Calculated properties

[r2SCAN+U] KCoO2 in C2/c: total magnetic moment per atom = 0.00 μB/atom
[r²SCAN] LiNa2Sn in R-3m: total magnetic moment per atom = 0.00 μB/atom
[r2SCAN+rVV10] CsPbCl3 in P213: total magnetic moment per atom = 0.00 μB/atom
[r²SCAN] MnRu2Sb in P4/mmm: total magnetic moment per atom = 0.00 μB/atom
[r2SCAN+rVV10] HLaSe in P-6m2: total magnetic moment per atom = 0.00 μB/atom
[r²SCAN] Cd4Co2Ni3Se9 in C2: total magnetic moment per atom = 0.00 μB/atom
[r²SCAN] Zr3Ni4Ge4 in Immm: total magnetic moment per atom = 0.00 μB/atom
[r2SCAN+rVV10] AlSe in P63/mmc: total magnetic moment per atom = 0.00 μB/atom
[r2SCAN+U] K2V4O9 in I-4 (remark: the magnetic order is undecided): total magnetic moment per atom = 0.27 μB/atom
[r2SCAN+rVV10] Eu2GaO4 in I4/mmm (remark: the magnetic order is undecided): total magnetic moment per atom = 1.86 μB/atom
[r²SCAN] Hf2Ru2Rh4B in I4/mmm: total magnetic moment per atom = 0.00 μB/atom
[r2SCAN+rVV10] (ClO2)IrF6 in Pmmn (remark: the magnetic order is undecided): total magnetic moment per atom = 0.00 μB/atom
[r2SCAN+U] F6FeLiMg in P-42_1m: total magnetic moment per atom = 0.00 μB/atom
[r²SCAN] RbNa(BF4)2 in P-3: total magnetic moment per atom = 0.00 μB/atom
[r²SCAN] BiPd4Sb12 in P2_1: total magnetic moment per atom = 0.00 μB/atom
[r2SCAN+rVV10] ClGaY in P-3m1: total magnetic moment per atom = 0.00 μB/atom